{"compound": "W(110) (clean surface)", "system": "reaction [C5H14NSi]* + HfI4 → I* + [C5H14NSi]HfI3* at a full inhibitor layer of (dimethylamino)trimethylsilane (bound by SiMe3(NMe2) → SiC5H14N* + ½ H2; 2.0 per nm²), 1.48 nm² periodic slab model", "method": "r2SCAN+rVV10", "qB(reacting W, TS) from Bader charge analysis [e]": 0.01, "qB(reacting N, TS) from Bader charge analysis [e]": -1.50, "qB(reacting Hf, TS) from Bader charge analysis [e]": 1.93, "qB(reacting I, TS) from Bader charge analysis [e]": -0.55}